low-density a-InGaZnO4 containing one V_O, ρ = 4.75 g cm⁻³, mean over samples
functional: HISS + transition-state theory with r²SCAN prefactors
remark: a learned potential made the glass; not checked against measurements
log10 of the defect's diffusivity in cm²/s (charge +2, at 100 °C): -25.0
log10 of the defect's diffusivity in cm²/s (charge +2, at 200 °C): -20.0
log10 of the defect's diffusivity in cm²/s (charge +2, at 300 °C): -16.8
log10 of the defect's diffusivity in cm²/s (charge +2, at 400 °C): -14.5

O vacancy in amorphous In–Ga–Zn–O with a cation ratio In:Ga:Zn of 1:1:2, 162-atom supercell, sample 5
functional: r²SCAN + transition-state theory
remark: a learned potential made the glass; not checked against measurements
log10 of the defect's diffusivity in cm²/s (charge +2, at 100 °C): -18.1
log10 of the defect's diffusivity in cm²/s (charge +2, at 200 °C): -14.6
log10 of the defect's diffusivity in cm²/s (charge +2, at 300 °C): -12.4
log10 of the defect's diffusivity in cm²/s (charge +2, at 400 °C): -10.8

O vacancy in amorphous In–Ga–Zn–O with a cation ratio In:Ga:Zn of 1:4:1, 174-atom supercell, sample 8
functional: r²SCAN + transition-state theory
remark: a learned potential made the glass; not checked against measurements
log10 of the defect's diffusivity in cm²/s (at 100 °C, Fermi level at the conduction band minimum, with trapping at charge 0): -16.1
log10 of the defect's diffusivity in cm²/s (at 200 °C, Fermi level at the conduction band minimum, with trapping at charge 0): -13.1
log10 of the defect's diffusivity in cm²/s (at 300 °C, Fermi level at the conduction band minimum, with trapping at charge 0): -11.1
log10 of the defect's diffusivity in cm²/s (at 400 °C, Fermi level at the conduction band minimum, with trapping at charge 0): -9.7

O vacancy in amorphous In–Ga–Zn–O with a cation ratio In:Ga:Zn of 3:1:1, 168-atom supercell, sample 5
functional: HSE06 + transition-state theory with r²SCAN prefactors
remark: a learned potential made the glass; not checked against measurements; corrected for the glass's own relaxation
log10 of the defect's diffusivity in cm²/s (charge +2, at 100 °C): -13.9
log10 of the defect's diffusivity in cm²/s (charge +2, at 200 °C): -11.5
log10 of the defect's diffusivity in cm²/s (charge +2, at 300 °C): -9.9
log10 of the defect's diffusivity in cm²/s (charge +2, at 400 °C): -8.9

an O vacancy in amorphous In-Ga oxide (In:Ga = 1:2), 180-atom sample no. 7
functional: HSE06 (relaxed in HSE06) + transition-state theory with r²SCAN prefactors
remark: a learned potential made the glass; not checked against measurements
log10 of the defect's diffusivity in cm²/s (at 100 °C, Fermi level at the conduction band minimum, with trapping at charge 0): -27.6
log10 of the defect's diffusivity in cm²/s (at 200 °C, Fermi level at the conduction band minimum, with trapping at charge 0): -21.9
log10 of the defect's diffusivity in cm²/s (at 300 °C, Fermi level at the conduction band minimum, with trapping at charge 0): -18.2
log10 of the defect's diffusivity in cm²/s (at 400 °C, Fermi level at the conduction band minimum, with trapping at charge 0): -15.6

an O vacancy in amorphous Ga-Zn oxide (Ga:Zn = 1:2), 156-atom sample no. 7
functional: HSE06 (relaxed in HSE06) + transition-state theory with r²SCAN prefactors
remark: a learned potential made the glass; not checked against measurements; corrected for the glass's own relaxation
log10 of the defect's diffusivity in cm²/s (at 100 °C, Fermi level at the conduction band minimum, with trapping at charge 0): -21.9
log10 of the defect's diffusivity in cm²/s (at 200 °C, Fermi level at the conduction band minimum, with trapping at charge 0): -17.0
log10 of the defect's diffusivity in cm²/s (at 300 °C, Fermi level at the conduction band minimum, with trapping at charge 0): -13.8
log10 of the defect's diffusivity in cm²/s (at 400 °C, Fermi level at the conduction band minimum, with trapping at charge 0): -11.7

interstitial H in amorphous In-Ga-Zn oxide (In:Ga:Zn = 1:3:6), 154-atom sample no. 6
functional: HISS + transition-state theory with r²SCAN prefactors
remark: a learned potential made the glass; the activation energy is too high, to judge by measurements
log10 of the defect's diffusivity in cm²/s (at 100 °C, Fermi level at the conduction band minimum, with trapping at charge -1): -15.6
log10 of the defect's diffusivity in cm²/s (at 200 °C, Fermi level at the conduction band minimum, with trapping at charge -1): -12.5
log10 of the defect's diffusivity in cm²/s (at 300 °C, Fermi level at the conduction band minimum, with trapping at charge -1): -10.5
log10 of the defect's diffusivity in cm²/s (at 400 °C, Fermi level at the conduction band minimum, with trapping at charge -1): -9.1

interstitial hydrogen in amorphous indium gallium zinc oxide (In:Ga:Zn = 5:1:6), 162-atom supercell, sample 3
functional: HSE06 (relaxed in HSE06) + transition-state theory with r²SCAN prefactors
remark: a learned potential made the glass; the activation energy is too high, to judge by measurements
log10 of the defect's diffusivity in cm²/s (charge +1, at 100 °C): -18.3
log10 of the defect's diffusivity in cm²/s (charge +1, at 200 °C): -14.6
log10 of the defect's diffusivity in cm²/s (charge +1, at 300 °C): -12.3
log10 of the defect's diffusivity in cm²/s (charge +1, at 400 °C): -10.6

H_i in a-In-Ga-O (In:Ga = 1:1), mean over samples
functional: HSE06 + transition-state theory with r²SCAN prefactors
remark: a learned potential made the glass; the activation energy is too high, to judge by measurements
log10 of the defect's diffusivity in cm²/s (at 100 °C, Fermi level at the conduction band minimum, with trapping at charge -1): -20.2
log10 of the defect's diffusivity in cm²/s (at 200 °C, Fermi level at the conduction band minimum, with trapping at charge -1): -16.1
log10 of the defect's diffusivity in cm²/s (at 300 °C, Fermi level at the conduction band minimum, with trapping at charge -1): -13.5
log10 of the defect's diffusivity in cm²/s (at 400 °C, Fermi level at the conduction band minimum, with trapping at charge -1): -11.6

missing oxygen atom in amorphous Ga-Zn oxide with an Ga-to-Zn atomic ratio of 1:1, 162-atom supercell, sample 3
functional: r²SCAN + transition-state theory
remark: a learned potential made the glass; not checked against measurements
log10 of the defect's diffusivity in cm²/s (at 100 °C, Fermi level at the conduction band minimum, with trapping at charge 0): -20.3
log10 of the defect's diffusivity in cm²/s (at 200 °C, Fermi level at the conduction band minimum, with trapping at charge 0): -15.9
log10 of the defect's diffusivity in cm²/s (at 300 °C, Fermi level at the conduction band minimum, with trapping at charge 0): -13.2
log10 of the defect's diffusivity in cm²/s (at 400 °C, Fermi level at the conduction band minimum, with trapping at charge 0): -11.3

interstitial hydrogen in amorphous indium gallium zinc oxide (In:Ga:Zn = 2:1:2), 161-atom supercell, sample 4
functional: DD-PBE0 + transition-state theory with r²SCAN prefactors
remark: a learned potential made the glass; the activation energy is too high, to judge by measurements; corrected for the glass's own relaxation
log10 of the defect's diffusivity in cm²/s (charge +1, at 100 °C): -17.7
log10 of the defect's diffusivity in cm²/s (charge +1, at 200 °C): -14.3
log10 of the defect's diffusivity in cm²/s (charge +1, at 300 °C): -12.1
log10 of the defect's diffusivity in cm²/s (charge +1, at 400 °C): -10.5

H_i in a-In-Zn-O (In:Zn = 1:5), mean over samples
functional: DD-PBE0 + transition-state theory with r²SCAN prefactors
remark: a learned potential made the glass; the activation energy is too high, to judge by measurements
log10 of the defect's diffusivity in cm²/s (at 100 °C, Fermi level at the conduction band minimum, with trapping at charge -1): -16.8
log10 of the defect's diffusivity in cm²/s (at 200 °C, Fermi level at the conduction band minimum, with trapping at charge -1): -13.5
log10 of the defect's diffusivity in cm²/s (at 300 °C, Fermi level at the conduction band minimum, with trapping at charge -1): -11.5
log10 of the defect's diffusivity in cm²/s (at 400 °C, Fermi level at the conduction band minimum, with trapping at charge -1): -10.0

an O vacancy in amorphous In-Zn oxide (In:Zn = 1:3), 153-atom sample no. 7
functional: DD-PBE0 + transition-state theory with r²SCAN prefactors
remark: a learned potential made the glass; not checked against measurements; corrected for the glass's own relaxation
log10 of the defect's diffusivity in cm²/s (at 400 °C, Fermi level at the conduction band minimum, with trapping at charge 0): -11.2

H_i in a-In-Ga-O (In:Ga = 1:5), 180-atom supercell, sample 5
functional: HSE06 + transition-state theory with r²SCAN prefactors
remark: a learned potential made the glass; the activation energy is too high, to judge by measurements
log10 of the defect's diffusivity in cm²/s (charge +1, at 100 °C): -17.5
log10 of the defect's diffusivity in cm²/s (charge +1, at 200 °C): -14.1
log10 of the defect's diffusivity in cm²/s (charge +1, at 300 °C): -11.9
log10 of the defect's diffusivity in cm²/s (charge +1, at 400 °C): -10.4

H_i in a-Ga-Zn-O (Ga:Zn = 5:1), 174-atom supercell, sample 7
functional: HSE06 (relaxed in HSE06) + transition-state theory with r²SCAN prefactors
remark: a learned potential made the glass; the activation energy is too high, to judge by measurements
log10 of the defect's diffusivity in cm²/s (at 100 °C, Fermi level at the conduction band minimum, with trapping at charge -1): -16.9
log10 of the defect's diffusivity in cm²/s (at 200 °C, Fermi level at the conduction band minimum, with trapping at charge -1): -13.6
log10 of the defect's diffusivity in cm²/s (at 300 °C, Fermi level at the conduction band minimum, with trapping at charge -1): -11.5
log10 of the defect's diffusivity in cm²/s (at 400 °C, Fermi level at the conduction band minimum, with trapping at charge -1): -10.0

O vacancy in amorphous In–Ga–Zn–O with a cation ratio In:Ga:Zn of 10:1:1, 177-atom supercell, sample 3
functional: DD-PBE0 + transition-state theory with r²SCAN prefactors
remark: a learned potential made the glass; not checked against measurements; corrected for the glass's own relaxation
log10 of the defect's diffusivity in cm²/s (charge +2, at 100 °C): -19.9
log10 of the defect's diffusivity in cm²/s (charge +2, at 200 °C): -15.7
log10 of the defect's diffusivity in cm²/s (charge +2, at 300 °C): -13.1
log10 of the defect's diffusivity in cm²/s (charge +2, at 400 °C): -11.4

an O vacancy in amorphous Ga2O3, 180-atom sample no. 5
functional: HISS + transition-state theory with r²SCAN prefactors
remark: a learned potential made the glass; not checked against measurements
log10 of the defect's diffusivity in cm²/s (charge +2, at 100 °C): -34.0
log10 of the defect's diffusivity in cm²/s (charge +2, at 200 °C): -26.9
log10 of the defect's diffusivity in cm²/s (charge +2, at 300 °C): -22.3
log10 of the defect's diffusivity in cm²/s (charge +2, at 400 °C): -19.0

O vacancy in amorphous In–Ga–Zn–O with a cation ratio In:Ga:Zn of 3:1:2, 168-atom supercell, sample 5
functional: HSE06 (relaxed in HSE06) + transition-state theory with r²SCAN prefactors
remark: a learned potential made the glass; not checked against measurements; the highest saddle's energy is only estimated
log10 of the defect's diffusivity in cm²/s (at 100 °C, Fermi level at the conduction band minimum, with trapping at charge 0): -16.5
log10 of the defect's diffusivity in cm²/s (at 200 °C, Fermi level at the conduction band minimum, with trapping at charge 0): -13.1
log10 of the defect's diffusivity in cm²/s (at 300 °C, Fermi level at the conduction band minimum, with trapping at charge 0): -10.9
log10 of the defect's diffusivity in cm²/s (at 400 °C, Fermi level at the conduction band minimum, with trapping at charge 0): -9.5

H_i in a-In-Ga-O (In:Ga = 2:1), 180-atom supercell, sample 1
functional: HSE06 + transition-state theory with r²SCAN prefactors
remark: a learned potential made the glass; the activation energy is too high, to judge by measurements
log10 of the defect's diffusivity in cm²/s (charge +1, at 100 °C): -18.2
log10 of the defect's diffusivity in cm²/s (charge +1, at 200 °C): -14.7
log10 of the defect's diffusivity in cm²/s (charge +1, at 300 °C): -12.4
log10 of the defect's diffusivity in cm²/s (charge +1, at 400 °C): -10.8

interstitial H in amorphous In-Zn oxide (In:Zn = 5:1), 174-atom sample no. 5
functional: HISS + transition-state theory with r²SCAN prefactors
remark: a learned potential made the glass; the activation energy is too high, to judge by measurements
log10 of the defect's diffusivity in cm²/s (charge +1, at 100 °C): -19.1
log10 of the defect's diffusivity in cm²/s (charge +1, at 200 °C): -15.2
log10 of the defect's diffusivity in cm²/s (charge +1, at 300 °C): -12.6
log10 of the defect's diffusivity in cm²/s (charge +1, at 400 °C): -10.8

missing oxygen atom in amorphous In-Zn oxide with an In-to-Zn atomic ratio of 2:1, 168-atom supercell, sample 5
functional: r²SCAN + transition-state theory
remark: a learned potential made the glass; not checked against measurements; corrected for the glass's own relaxation
log10 of the defect's diffusivity in cm²/s (charge +2, at 100 °C): -13.4
log10 of the defect's diffusivity in cm²/s (charge +2, at 200 °C): -10.7
log10 of the defect's diffusivity in cm²/s (charge +2, at 300 °C): -9.0
log10 of the defect's diffusivity in cm²/s (charge +2, at 400 °C): -7.9

O vacancy in amorphous In–Ga–Zn–O with a cation ratio In:Ga:Zn of 1:3:2, 168-atom supercell, sample 1
functional: HSE06 (relaxed in HSE06) + transition-state theory with r²SCAN prefactors
remark: a learned potential made the glass; not checked against measurements; corrected for the glass's own relaxation
log10 of the defect's diffusivity in cm²/s (charge +2, at 100 °C): -23.8
log10 of the defect's diffusivity in cm²/s (charge +2, at 200 °C): -19.1
log10 of the defect's diffusivity in cm²/s (charge +2, at 300 °C): -16.0
log10 of the defect's diffusivity in cm²/s (charge +2, at 400 °C): -13.9

interstitial hydrogen in amorphous indium gallium zinc oxide (In:Ga:Zn = 1:1:4), 156-atom supercell, sample 2
functional: r²SCAN + transition-state theory
remark: a learned potential made the glass; the activation energy is too high, to judge by measurements
log10 of the defect's diffusivity in cm²/s (charge +1, at 100 °C): -17.3
log10 of the defect's diffusivity in cm²/s (charge +1, at 200 °C): -13.9
log10 of the defect's diffusivity in cm²/s (charge +1, at 300 °C): -11.7
log10 of the defect's diffusivity in cm²/s (charge +1, at 400 °C): -10.2

O vacancy in amorphous In–Ga–Zn–O with a cation ratio In:Ga:Zn of 1:2:1, 171-atom supercell, sample 6
functional: HSE06 + transition-state theory with r²SCAN prefactors
remark: a learned potential made the glass; not checked against measurements
log10 of the defect's diffusivity in cm²/s (at 100 °C, Fermi level at the conduction band minimum, with trapping at charge 0): -19.2
log10 of the defect's diffusivity in cm²/s (at 200 °C, Fermi level at the conduction band minimum, with trapping at charge 0): -15.4
log10 of the defect's diffusivity in cm²/s (at 300 °C, Fermi level at the conduction band minimum, with trapping at charge 0): -13.0
log10 of the defect's diffusivity in cm²/s (at 400 °C, Fermi level at the conduction band minimum, with trapping at charge 0): -11.3

interstitial hydrogen in amorphous indium gallium zinc oxide (In:Ga:Zn = 2:1:3), 162-atom supercell, sample 1
functional: HSE06 (relaxed in HSE06) + transition-state theory with r²SCAN prefactors
remark: a learned potential made the glass; the activation energy is too high, to judge by measurements
log10 of the defect's diffusivity in cm²/s (charge +1, at 100 °C): -19.9
log10 of the defect's diffusivity in cm²/s (charge +1, at 200 °C): -16.1
log10 of the defect's diffusivity in cm²/s (charge +1, at 300 °C): -13.6
log10 of the defect's diffusivity in cm²/s (charge +1, at 400 °C): -11.8

interstitial hydrogen in amorphous In2O3, 180-atom supercell, sample 5
functional: DD-PBE0 + transition-state theory with r²SCAN prefactors
remark: a learned potential made the glass; the activation energy is too high, to judge by measurements
log10 of the defect's diffusivity in cm²/s (charge +1, at 100 °C): -18.7
log10 of the defect's diffusivity in cm²/s (charge +1, at 200 °C): -15.0
log10 of the defect's diffusivity in cm²/s (charge +1, at 300 °C): -12.5
log10 of the defect's diffusivity in cm²/s (charge +1, at 400 °C): -10.8

interstitial hydrogen in amorphous indium gallium zinc oxide (In:Ga:Zn = 4:2:3), 168-atom supercell, sample 3
functional: HISS + transition-state theory with r²SCAN prefactors
remark: a learned potential made the glass; the activation energy is too high, to judge by measurements; corrected for the glass's own relaxation
log10 of the defect's diffusivity in cm²/s (charge +1, at 100 °C): -19.9
log10 of the defect's diffusivity in cm²/s (charge +1, at 200 °C): -15.9
log10 of the defect's diffusivity in cm²/s (charge +1, at 300 °C): -13.3
log10 of the defect's diffusivity in cm²/s (charge +1, at 400 °C): -11.4

an O vacancy in amorphous In-Ga oxide (In:Ga = 3:1), 180-atom sample no. 3
functional: HSE06 + transition-state theory with r²SCAN prefactors
remark: a learned potential made the glass; not checked against measurements
log10 of the defect's diffusivity in cm²/s (at 200 °C, Fermi level at the conduction band minimum, with trapping at charge 0): -14.9
log10 of the defect's diffusivity in cm²/s (at 300 °C, Fermi level at the conduction band minimum, with trapping at charge 0): -12.5